First-principles data

According to r2SCAN+rVV10, the orthorhombic nickel germanide (001)/cubic Nb3Au(100) interface has a work of separation of 3.86 J/m2, a minimum distance across the interface d_min of 2.52 Å and a work function difference (film minus the substrate) of 0.712 eV.